Pt5Cu in I4/mmm / GGA-PBEsol / calculated density 19.88 g/cc / electronic density of states at the Fermi level N(EF) 1.12 per eV per atom
Cs₂Zn₃S₄ in Ibam / r²SCAN / calculated density 4.23 g/cc / decomposition energy (negative if stable) -35 meV/atom / cohesive energy (E_coh) 3.13 eV/atom [experiment: density = 4.22 g/cm³ (Cs2Mn3S4 type, directly measured density)]
Cs₆Li₅AlAs₂Te₂Se₂ in Ibam / r2SCAN+rVV10 / calculated density 4.31 g/cc / decomposition energy (negative if stable) 15 meV/atom / cohesive energy (E_coh) 2.98 eV/atom
ZrW₄Al in P4/nmm / r²SCAN / calculated density 13.92 g/cc / decomposition energy (negative if stable) 153 meV/atom / cohesive energy (E_coh) 6.89 eV/atom / electronic density of states at the Fermi level N(EF) 0.60 per eV per atom
Li₄P₂Se₆ in C2/m / r2SCAN+rVV10 / calculated density 3.68 g/cc / decomposition energy (negative if stable) 25 meV/atom / cohesive energy (E_coh) 3.32 eV/atom
PtAlSi in F-43m / GGA-PBEsol / calculated density 8.55 g/cc / decomposition energy (negative if stable) -26 meV/atom / electronic density of states at the Fermi level N(EF) 0.33 per eV per atom
WGa4 in Im-3m / r²SCAN / calculated density 7.70 g/cc / decomposition energy (negative if stable) -91 meV/atom / cohesive energy (E_coh) 3.96 eV/atom / electronic density of states at the Fermi level N(EF) 0.04 per eV per atom
SrSnF₄ in Pcca / r2SCAN+rVV10 / calculated density 5.00 g/cc / cohesive energy (E_coh) 4.86 eV/atom
LiAl₇Ta₁₆O₄₈ in Fmmm / r²SCAN / calculated density 8.25 g/cc / decomposition energy (negative if stable) 43 meV/atom / cohesive energy (E_coh) 7.10 eV/atom
BaSi2S5 in Fd-3m / r²SCAN / calculated density 2.89 g/cc / decomposition energy (negative if stable) -25 meV/atom / cohesive energy (E_coh) 4.55 eV/atom
CaPd2Ga2 in P4/nmm / r²SCAN / calculated density 6.98 g/cc / decomposition energy (negative if stable) 12 meV/atom / cohesive energy (E_coh) 3.95 eV/atom / electronic density of states at the Fermi level N(EF) 0.52 per eV per atom
Ba₂Sb₂O₅ in Pnma / r²SCAN / calculated density 5.27 g/cc / decomposition energy (negative if stable) -38 meV/atom / cohesive energy (E_coh) 4.85 eV/atom
MgZn2BeTe4 in I-42m / r2SCAN+rVV10 / calculated density 5.04 g/cc / decomposition energy (negative if stable) 20 meV/atom / cohesive energy (E_coh) 3.01 eV/atom
MgPd2Pb in I4/mmm / r²SCAN / calculated density 10.38 g/cc / decomposition energy (negative if stable) 45 meV/atom / cohesive energy (E_coh) 3.64 eV/atom / electronic density of states at the Fermi level N(EF) 0.34 per eV per atom
Ni₅Ta₃O₁₂ in R-3 / r2SCAN+U / calculated density 7.96 g/cc / decomposition energy (negative if stable) 116 meV/atom
rock-salt CoO / r²SCAN / calculated density 6.58 g/cc / decomposition energy (negative if stable) 120 meV/atom / cohesive energy (E_coh) 4.86 eV/atom [experiment: density = 6.47 g/cm³ (slightly cobalt-deficient Co1-xO), cohesive energy = 937 kJ/mol (heats of formation)]
Sc3Zr5Ga2C5Br in R3m / r²SCAN / calculated density 5.64 g/cc / decomposition energy (negative if stable) 43 meV/atom / cohesive energy (E_coh) 6.31 eV/atom / electronic density of states at the Fermi level N(EF) 0.30 per eV per atom
CsZr₂Au₃Ga₃ in P-6m2 / r2SCAN+rVV10 / calculated density 9.05 g/cc / decomposition energy (negative if stable) 38 meV/atom / cohesive energy (E_coh) 4.21 eV/atom / electronic density of states at the Fermi level N(EF) 0.54 per eV per atom
CaAl₃ in P2₁/m, nonmagnetic calculation / r²SCAN / calculated density 2.30 g/cc / cohesive energy (E_coh) 3.47 eV/atom / electronic density of states at the Fermi level N(EF) 0.206 per eV per atom
Ga2Mo3O12 in Ia-3d / r2SCAN+U / calculated density 4.11 g/cc / decomposition energy (negative if stable) 69 meV/atom
GdLuO₃ in Pnma / r²SCAN / calculated density 9.13 g/cc / decomposition energy (negative if stable) 49 meV/atom / cohesive energy (E_coh) 7.09 eV/atom
B₃AsO₆ in P2₁2₁2₁ / r2SCAN+rVV10 / calculated density 2.63 g/cc / decomposition energy (negative if stable) 56 meV/atom / cohesive energy (E_coh) 6.11 eV/atom
Hg₃CdSn₄(BO₃)₈ in R-3 / r2SCAN+rVV10 / calculated density 6.36 g/cc / decomposition energy (negative if stable) 1 meV/atom / cohesive energy (E_coh) 5.45 eV/atom
MgRe2Al in P4mm / GGA-PBEsol / calculated density 11.62 g/cc / decomposition energy (negative if stable) 136 meV/atom / electronic density of states at the Fermi level N(EF) 0.39 per eV per atom